With HSE06, we obtain for Co3RhAs4P4 (P1) an onset of strong absorption (10 per μm) of 1.545 eV, a reflectance at 589 nm of 44.41 %, a refractive index at 589 nm of 4.676, an extinction coefficient at 589 nm of 1.194, a refractive index at 193 nm of 1.885 and an extinction coefficient at 193 nm of 2.645.
With MACE-MPA-0 (machine-learned potential), we obtain for Ti3NbCo4Si4 (Pm) a shear modulus (Hill average) of 54.38 GPa, a Young's modulus (Hill average) of 144.7 GPa, a highest zone-centre vibration of the computed cell of 326.9 cm⁻¹, an energy of mixing from NbCoSi and TiCoSi in the R-3m structure of 11.29 meV/atom, a Poisson's ratio (Hill average) of 0.331 and a longitudinal speed of sound in a polycrystal of 6.216 km/s.
Calculations on a neutral Zn vacancy in Ti4ZnN2 (Cmcm) (42 atoms per supercell, pure elements as reference) with SevenNet-l3i5 (machine-learned potential) yield a formation energy of 0.92 eV.
Calculations on Mg4SiGe (P4/mmm) with PET-OMat-S (machine-learned potential) yield a volume of 21.7 Å³/atom.
With PBEsol, we obtain for a (11-20) slab of Y2CuAs2 (ca. 8 Å thick, in the ordered crystal's own setting, outermost Cu sites occupied by Ag) a density of states within about 0.2 eV of the Fermi level of 0.485 states/eV per atom.
With HISS, we obtain for the (010) surface of Cs2SrZn2S4 (C2/m) (film 8.1 angstroms in thickness) (remark: doubtful: it includes the strain energy of another functional's geometry) a surface energy of 0.52 J/m2.
Calculations on Rh2AgSn4 (R-3m) with r2SCAN yield a lattice constant a of 4.273 Å, a lattice constant c of 28.14 Å, a density of 8.829 g/cm³, a mean distance to the nearest neighbour of 2.703 Å and a shortest distance between two atoms of 2.666 Å.
Calculations on TaNbAl2F10 (C2/m) with r2SCAN yield a mean distance from Nb to its 6 nearest neighbours of 2.209 Å and a mean distance from Ta to its 6 nearest neighbours of 2.193 Å.